Calculated properties

With r2SCAN on HSE06 geometries, we obtain for the N_O–Ba_Hf pair in monoclinic hafnium oxide (charge +2, spin 1/2, on the O site with 3 Hf at a mean 2.08 Å, about C1 symmetry, nucleus: O with 1 N at 1.34 Å, 2 Hf at 2.11 to 2.53 Å and 1 Ba at 2.46 Å, 1.34 Å from the atom with the most spin) a ¹⁷O quadrupole coupling constant of -12.5 MHz and a Voronoi spin population of the atom of 0.140 electrons.